Simulation summary

alpha-quartz SiO2 in P3221, Ga on Si's site next to Ga on Si's site, charge -1, spin 1/2, about C1 symmetry, nucleus: Si with 4 O at 1.59 to 1.62 Å, 3.99 Å from the atom with the most spin / HSE06 / net spin within the atom's Voronoi cell: 0.000 electrons
monoclinic HfO₂, scandium–zirconium complex (Sc_Hf–Zr_Hf), charge 0, spin 1/2, about C1 symmetry, nucleus: O with 3 Hf at 2.04 to 2.18 Å, 2.71 Å from the atom with the most spin / r2SCAN on HSE06 geometries / net spin within the atom's Voronoi cell: 0.069 electrons
3C-SiC in F4̄3m, boron–boron complex (B_C–B_C), 3C polytype, charge +1, spin 1/2, about Cs symmetry, nucleus: Si with 3 C at 1.86 to 1.90 Å and 1 B at 2.14 Å, 2.14 Å from the atom with the most spin, mean of 2 alike / DD-PBE0 on HSE06 geometries (remark: probably depends on the cell's size) / net spin within the atom's Voronoi cell: 0.024 electrons
baddeleyite (ZrO₂), strontium–tantalum complex (Sr_Zr–Ta_Zr), charge 0, spin 1/2, about C1 symmetry, nucleus: Zr with 7 O at 2.04 to 2.31 Å, 3.91 Å from the atom with the most spin / PBEsol on HSE06 geometries (remark: this charge is never the stable one) / net spin within the atom's Voronoi cell: 0.008 electrons
Si, gold–chromium complex (Au_Si–Crᵢ), charge -1, spin 2, about Cs symmetry, nucleus: Cr with 9 Si at 2.48 to 2.80 Å and 1 Au at 2.59 Å, part of the defect and with the most spin / r2SCAN on HSE06 geometries (remark: sensitive to the k-mesh) / net spin within the atom's Voronoi cell: 3.454 electrons
ordered Hf₀.₅Zr₀.₅O₂ in Pc, fluorine–lanthanum complex (F_O–La_Hf), polar orthorhombic phase, Hf and Zr in alternate (001) planes, charge +1, spin 1/2, on the O site with 1 Hf and 2 Zr at a mean 2.11 Å, about C1 symmetry, nucleus: La with 7 O at 2.29 to 2.98 Å and 1 F at 2.45 Å, part of the defect, 2.32 Å from the atom with the most spin / DD-PBE0 on HSE06 geometries (remark: a lower, rearranged state exists) / net spin within the atom's Voronoi cell: 0.032 electrons
diamond-cubic Ge in Fd-3m, Bi on Ge's site next to C on Ge's site, at the measured lattice, charge 0, spin 1/2, about C3v symmetry, nucleus: Ge with 4 Ge at 2.43 to 2.45 Å, 6.61 Å from the atom with the most spin, mean of 3 alike / HSE06 / net spin within the atom's Voronoi cell: 0.017 electrons / s-orbital spin population in the atom's PAW sphere: 0.001 electrons / atomic p spin population ρp (PAW sphere): 0.004 electrons / d-projected spin magnetization within the atom's PAW sphere: 0.002 electrons
InP, carbon–vacancy complex (C_P–Va_P), charge +1, spin 1/2, about Cs symmetry, nucleus: P with 4 In at 2.53 to 2.58 Å, 2.53 Å from the atom with the most spin / HSE06 (remark: this charge is never the stable one) / net spin within the atom's Voronoi cell: 0.041 electrons / s-orbital spin population in the atom's PAW sphere: 0.002 electrons / atomic p spin population ρp (PAW sphere): 0.019 electrons / d-projected spin magnetization within the atom's PAW sphere: 0.001 electrons
rutile SnO₂, scandium atom occupying a tin lattice site, charge +1, spin 1, about C2v symmetry, nucleus: Sc with 6 O at 2.01 to 2.27 Å, part of the defect, 2.27 Å from the atom with the most spin / r2SCAN on HSE06 geometries / net spin within the atom's Voronoi cell: -0.021 electrons
AlN, beryllium–titanium complex (Be_Al–Ti_Al), charge -1, spin 1/2, about Cs symmetry, nucleus: Al with 4 N at 1.88 to 1.90 Å, 2.94 Å from the atom with the most spin, mean of 2 alike / r2SCAN on HSE06 geometries / net spin within the atom's Voronoi cell: 0.006 electrons
wurtzite ZnO in P63mc, Cu on Zn's site next to N on O's site, charge -1, spin 1/2, about C3v symmetry, nucleus: Cu with 1 N at 1.87 Å and 3 O at 2.04 Å, part of the defect and with the most spin / PBEsol on HSE06 geometries / net spin within the atom's Voronoi cell: 0.515 electrons
rutile TiO₂ in P4₂/mnm, ruthenium atom occupying a titanium lattice site, charge +1, spin 3/2, about D2h symmetry, nucleus: Ti with 6 O at 1.93 to 2.02 Å, 3.59 Å from the atom with the most spin, mean of 4 alike / PBEsol on HSE06 geometries / net spin within the atom's Voronoi cell: 0.013 electrons
zinc-blende Si₀.₅Ge₀.₅, cobalt atom occupying a silicon lattice site, an ordered alloy, charge -1, spin 1, about Cs symmetry, nucleus: Si with 4 Ge at 2.41 to 2.42 Å, 3.9 Å from the atom with the most spin, mean of 2 alike / r2SCAN on HSE06 geometries / net spin within the atom's Voronoi cell: -0.005 electrons
β-Ga₂O₃, fluorine–iron complex (F_O–Fe_Ga), charge 0, spin 2, on the O site with 3 Ga at a mean 1.91 Å and the Ga site with 6 O at a mean 2.00 Å, about C1 symmetry, nucleus: F with 2 Ga at 1.90 to 2.13 Å and 1 Fe at 2.26 Å, part of the defect, 2.26 Å from the atom with the most spin / r2SCAN on HSE06 geometries / net spin within the atom's Voronoi cell: 0.030 electrons
GaN, lithium–sulfur complex (Li_Ga–S_N), charge +1, spin 1, about Cs symmetry, nucleus: Ga with 4 N at 1.94 to 1.95 Å, 3.53 Å from the atom with the most spin, mean of 2 alike / HSE06 / net spin within the atom's Voronoi cell: -0.002 electrons / s-orbital spin population in the atom's PAW sphere: -0.001 electrons / atomic p spin population ρp (PAW sphere): -0.001 electrons
hafnon (HfSiO₄), phosphorus–yttrium complex (P_Si–Y_Hf), charge -1, spin 1/2, about C1 symmetry, nucleus: P with 4 O at 1.58 to 1.68 Å, part of the defect and with the most spin / HSE06 (remark: this charge is never the stable one) / net spin within the atom's Voronoi cell: 0.484 electrons / s-orbital spin population in the atom's PAW sphere: 0.127 electrons / atomic p spin population ρp (PAW sphere): 0.169 electrons / d-projected spin magnetization within the atom's PAW sphere: 0.045 electrons